DFT results

| Crystal | Space group | Method | D(E) averaged from about 0.4 eV below to about 0.4 eV above EF [states/eV per atom] |
|---|---|---|---|
| rhombohedral Ti2Si4C5 | R-3m | DFT-LDA | 0.241 |